Computed values

The point defect Moᵢ in 4H-SiC (N↑ − N↓ equivalent to 3 μB at q = +3 and 2 μB at q = +2) was studied in hybrid DFT (HSE06) (remark: the spin is unsure; such energies were too low in their lab check), where its vertical optical emission energy, conduction band to defect, charge +3 before capture equals 2.43 eV, its vertical optical transition energy for electron ionization at q = +2 equals 3.11 eV and its vertical absorption energy for exciting a valence band electron to the defect at charge +3 equals 0.71 eV. Within HISS, the point defect Moᵢ in monoclinic HfO₂ (P2₁/c) (N↑ − N↓ equivalent to 1 μB at q = +5 and 2 μB at q = +4) (remark: the spin is unsure; an unsure charge correction; such values missed their lab check) is found to have a vertical optical emission energy, conduction band to defect, charge +5 before capture of 3.93 eV and a vertical optical transition energy for electron ionization at q = +4 of 6.01 eV. Within DD-r²SCAN, V_Si–Al_Si in diamond cubic Si (Fd3̄m) (N↑ − N↓ equivalent to 1 μB at q = 0 and 2 μB at q = -1) (remark: the spin is unsure; such values missed their lab check) is found to have a vertical optical emission energy, conduction band to defect, charge 0 before capture of 0.72 eV, a vertical optical transition energy for electron ionization at q = -1 of 0.80 eV, a photon energy of vertical emission on hole capture at charge -1, if radiative of 0.35 eV and a vertical absorption energy for exciting a valence band electron to the defect at charge 0 of 0.43 eV. The point defect Se_O in quartz (SiO₂) (P3₂21) (M_tot = 2 μ_B at q = +2, M_tot = 1 μ_B at q = +1, metastable state at q = +2) was studied in HISS (remark: such values missed their lab check), where its vertical optical emission energy, conduction band to defect, charge +2 before capture equals 5.56 eV and its vertical absorption energy for exciting a valence band electron to the defect at charge +2 equals 3.41 eV. Interstitial C in wurtzite AlN (P63mc) (net spin 1 μB at charge -1 and 0 μB at charge -2, in a metastable form at charge -1) was studied in HISS (remark: such values missed their lab check), where its vertical optical emission energy, conduction band to defect, charge -1 before capture equals 0.74 eV, its vertical optical transition energy for electron ionization at q = -2 equals 2.82 eV, its photon energy of vertical emission on hole capture at charge -2, if radiative equals 3.80 eV and its vertical absorption energy for exciting a valence band electron to the defect at charge -1 equals 5.88 eV. V_N–V_Ga in alpha-GaN (N↑ − N↓ equivalent to 1 μB at q = -1 and 0 μB at q = -2) was studied in DD-r²SCAN (remark: such values missed their lab check), where its vertical optical emission energy, conduction band to defect, charge -1 before capture equals 0.91 eV, its vertical optical transition energy for electron ionization at q = -2 equals 2.18 eV, its photon energy of vertical emission on hole capture at charge -2, if radiative equals 1.51 eV and its vertical absorption energy for exciting a valence band electron to the defect at charge -1 equals 2.78 eV. Within DD-r²SCAN, Fᵢ–V_Si in zinc-blende SiGe (ordered alloy, total magnetic moment 1 μB for q = 0 and 2 μB for q = -1) (remark: the same atoms are lower as another defect; the spin is unsure; such values missed their lab check) is found to have a vertical optical emission energy, conduction band to defect, charge 0 before capture of 0.42 eV, a vertical optical transition energy for electron ionization at q = -1 of 0.64 eV, a photon energy of vertical emission on hole capture at charge -1, if radiative of 0.46 eV and a vertical absorption energy for exciting a valence band electron to the defect at charge 0 of 0.68 eV. The point defect Pt_Hf in ZrHfO₄ (Pc) (M_tot = 0 μ_B at q = -2, M_tot = 1 μ_B at q = -3, metastable state at q = -3) was studied in hybrid DFT (HSE06) (remark: one charge is never the lowest (negative U); the host also self-traps holes; such energies were too low in their lab check), where its photon energy of vertical emission on hole capture at charge -3, if radiative equals 3.32 eV. The point defect Mg_Si in β-Si₃N₄ (N↑ − N↓ equivalent to 1 μB at q = -1 and 0 μB at q = -2) was studied in HISS (remark: such values missed their lab check), where its vertical optical emission energy, conduction band to defect, charge -1 before capture equals 3.68 eV, its vertical optical transition energy for electron ionization at q = -2 equals 5.69 eV, its photon energy of vertical emission on hole capture at charge -2, if radiative equals 0.94 eV and its vertical absorption energy for exciting a valence band electron to the defect at charge -1 equals 2.95 eV. Within hybrid DFT (HSE06), the point defect Irᵢ in corundum (Al₂O₃) (M_tot = 1 μ_B at q = 0, M_tot = 0 μ_B at q = -1, metastable state at q = 0) (remark: one charge is never the lowest (negative U); such energies were too low in their lab check) is found to have a vertical optical emission energy, conduction band to defect, charge 0 before capture of 1.46 eV, a vertical optical transition energy for electron ionization at q = -1 of 4.74 eV, a photon energy of vertical emission on hole capture at charge -1, if radiative of 3.37 eV and a vertical absorption energy for exciting a valence band electron to the defect at charge 0 of 6.66 eV. Within DD-r²SCAN, the point defect Fᵢ in monoclinic ZrO₂ (M_tot = 1 μ_B at q = 0, M_tot = 0 μ_B at q = -1, metastable state at q = -1) (remark: such values missed their lab check) is found to have a vertical optical emission energy, conduction band to defect, charge 0 before capture of 2.02 eV and a vertical optical transition energy for electron ionization at q = -1 of 5.47 eV. Interstitial C in beta-Ga2O3 (C2/m) (net spin 0 μB at charge +4 and 1 μB at charge +3) was studied in HISS (remark: one charge is never the lowest (negative U); the host also self-traps holes; such values missed their lab check), where its photon energy of vertical emission on hole capture at charge +3, if radiative equals 0.94 eV. Within DD-r²SCAN, the point defect Ag_Ti in rutile TiO₂ (M_tot = 0 μ_B at q = -1, M_tot = 1 μ_B at q = -2, metastable state at q = -2) (remark: the spin is unsure; a lower electronic state was found; depends on the cell's size; the host also self-traps holes; such values missed their lab check) is found to have a photon energy of vertical emission on hole capture at charge -2, if radiative of 0.24 eV and a vertical absorption energy for exciting a valence band electron to the defect at charge -1 of 2.26 eV. Within HISS, the point defect Fᵢ in ZnGaInO₄ (P2/m) (ordered cation arrangement, net magnetization 3 μB (q = +2), 2 μB (q = +1), local-minimum rather than ground-state structure for q = +1) (remark: the same atoms are lower as another defect; such values missed their lab check) is found to have a vertical optical emission energy, conduction band to defect, charge +2 before capture of 1.93 eV and a vertical absorption energy for exciting a valence band electron to the defect at charge +2 of 2.11 eV. V_Ge–C_Ge in diamond-cubic Ge (N↑ − N↓ equivalent to 1 μB at q = -1 and 2 μB at q = -2) was studied in DD-r²SCAN (remark: the spin is unsure; depends on the cell's size; such values missed their lab check), where its vertical optical emission energy, conduction band to defect, charge -1 before capture equals 0.28 eV, its vertical optical transition energy for electron ionization at q = -2 equals 0.37 eV, its photon energy of vertical emission on hole capture at charge -2, if radiative equals 0.33 eV and its vertical absorption energy for exciting a valence band electron to the defect at charge -1 equals 0.43 eV. The point defect V_Si in hafnon (HfSiO₄) (N↑ − N↓ equivalent to 2 μB at q = 0 and 1 μB at q = -1) was studied in HISS (remark: the same atoms are lower as another defect; such values missed their lab check), where its vertical optical emission energy, conduction band to defect, charge 0 before capture equals 3.59 eV, its vertical optical transition energy for electron ionization at q = -1 equals 6.90 eV, its photon energy of vertical emission on hole capture at charge -1, if radiative equals 1.31 eV and its vertical absorption energy for exciting a valence band electron to the defect at charge 0 equals 4.61 eV.